* α-quartz silicon(IV) oxide, C substituting for Si paired with F substituting for O, charge +1, C1 symmetry, local vibrational mode: the 3rd highest of 4, mostly of atoms other than the defect's C and F: HSE06 at r2SCAN's lattice (remark: its lab check passed, but had no case like this; may lie within the host's longitudinal optical band) mode frequency (harmonic) 1274 1/cm
* Si(110):H with one H on every atop site, band of the Si-H stretch of SiH bonded to three Si (the lower in wavenumber of 2 such; one mode per cell) at the reacting site after the step Si-H* + SiMe3(NMe2) → Si-SiMe3* + HNMe2, 1.3 nm² cell: DFT (PBEsol) (remark: the product may have lower forms) harmonic normal-mode frequency 2099 1/cm